DFT results

With transition-state theory on optB88-vdW//r2SCAN+rVV10, we obtain for the reaction Ru(tmm)(CO)3 → Ru(tmm)(CO)2* + CO* (Ru(tmm)(CO)3 = tricarbonyl(trimethylenemethane)ruthenium) at a full inhibitor layer of acetylacetone (enol) (bound by Hacac → C5H7O2* + ½ H2; 2.5 per nm²), less one molecule per cell, on pristine Ru(0001) (1.57 nm² cell, gas at 10 Pa) (remark: not checked against measurements; from a constrained structure, not a true saddle; the top may be a constrained point on the way into the layer; with estimated vibrations) a common logarithm of the net per-site reaction rate in s⁻¹ at 150 °C, competition from other reactions ignored of -1.2, a common logarithm of the net per-site reaction rate in s⁻¹ at 250 °C, competition from other reactions ignored of -1.2 and a common logarithm of the net per-site reaction rate in s⁻¹ at 350 °C, competition from other reactions ignored of -1.1.
Calculations on Hf0.5Zr0.5O2 (monoclinic, P21/c) (clamped to the polar phase's (111) plane at +2% biaxial strain, in its own lowest orientation, one quasi-random Hf16Zr16O64 cell) with DFT-PBEsol (remark: not checked against measurements) yield a ⟨ε^S⟩, static relative permittivity of 20.7, an ε⊥ at constant strain (long axis ≈55°, twofold axis ≈55° to the film normal, normal within the obtuse monoclinic angle) of 21.3, an average high-frequency dielectric constant ε∞ of 5.30, a lowest principal low-frequency permittivity at constant strain, electronic plus ionic of 17.1, an intermediate principal static dielectric constant at constant strain of 22.0 and a largest principal static dielectric constant at fixed strain of 23.0.
Calculations on splitting of chemisorbed AlH(CH3)2I into adsorbed Al(CH3)2I and a hydrogen adatom on Al-terminated Al3Ti(110) with r2SCAN+rVV10//rev-vdW-DF2 (remark: this method puts whole depositions too far uphill; a bond is so stretched that an adsorbate may be little more than its pieces; an adsorbate has partly split) yield a reaction energy at infinite separation of the adsorbed species of 0.11 eV.
Calculations on As on O's site in HfSiO4 (I41/amd) (in the growth that favours it most, with chemical potentials relative to the elements of 0 eV for As and -4.47 eV for O) with r2SCAN with HSE06 band edges (remark: not converged with the cell's size; not checked against measurements) yield an E_form at the VBM (q = +2) of -0.43 eV, an E_form at the VBM (q = +1) of 2.30 eV, an E_form at the VBM (q = 0) of 5.50 eV, an E_form at the VBM (q = -1) of 9.81 eV and a formation energy with the Fermi level at midgap of 5.50 eV.
Calculations on an In atom (neighbours O at 2.11, 2.11, 2.22, 2.23 and 2.26 Å; nearest metal Ga at 2.95 Å; 2.41 Å from the defect) at an O vacancy (charge +1; the missing O was bonded to 2 In and 1 Ga; nearest metals Ga at 1.8 Å, In at 2.4 Å, In at 3.0 Å, Zn at 3.1 Å and In at 3.4 Å) in InGaZnO4 (amorphous, low density, 5.53 g/cm³) with DFT-r2SCAN (remark: a learned potential made the glass; it may ionize in a larger cell; this form is never the stable one in HSE06) yield a s-orbital spin population in the atom's PAW sphere of 0.007 electrons, an α minus β p-electron population in the atom's PAW sphere of 0.002 electrons and an atomic d spin population ρd within the PAW radius of 0.002 electrons.
Calculations on N* on clean rutile SnO2(110) (coverage 0.78 per nm², reacted: NO (with O from the surface, on Sn)) with rev-vdW-DF2//r2SCAN+rVV10 (remark: not checked against measurements; depends on the slab's thickness; other products may be lower) yield a reactive adsorption energy from the gas (negative if exothermic) of -2.71 eV.
Calculations on solid Hf(C8H13O3)4 (C8H13O3 has SMILES CC([O-])=CC(=O)OC(C)(C)C) (molecular crystal, space group I41/a, 2 formula units per primitive cell, hypothetical packing copied from the Zr analogue) with rev-vdW-DF2 yield a mass density of 1.506 g/cm^3, a lattice constant a of 18.320 Å, a lattice constant c of 10.609 Å and a lowest zone-center optical phonon frequency of 23 cm^-1.
With r2SCAN-D4//ωB97X-D3(BJ), we obtain for the gas-phase dissociative ionization e⁻ + GeCl(NMe2)2 → GeCl(NMe2) + NMe2⁺ + 2 e⁻ (remark: not checked against measurements; a ground state's spin is unsure; the ion is taken intact, though it has a lower isomer) a 0 K thermochemical threshold energy of 9.51 eV.